DFT results

gaseous ZnMe(CH2SiMe3), name: methyl(trimethylsilylmethyl)zinc; binary-encounter-Bethe (BEB) theory on Hartree-Fock orbitals with an ωB97M-V threshold (remark: not checked against measurements); total electron-impact ionization cross section at 70 eV 20.5 Å²; total electron-impact ionization cross section at 100 eV 19.9 Å²; total electron-impact ionization cross section at 200 eV 15.8 Å²; total electron-impact ionization cross section at 500 eV 9.44 Å²; total electron-impact ionization cross section at 1000 eV 5.81 Å²